Computed values

Q: What does r²SCAN give for the titanium–vacancy complex (Ti_Si–V_Si) in 4H-SiC (hexagonal and quasi-cubic Si sites, net spin 2 μB at charge 0 and 3 μB at charge -1, metastable configuration at charge 0) (remark: the same atoms are lower as another defect; may be a broken-symmetry spin state; the spin is unsure; the pair isn't bound at some charges)?
A: The mass-weighted displacement ΔQ between the charge states (0/-1) is 0.55 amu^½ Å and the largest displacement of an atom between the charge states (0/-1) is 0.04 Å.